Zn2In2N2SO (space group Pm) by MS1 → average volume per atom 15.9 Å^3/atom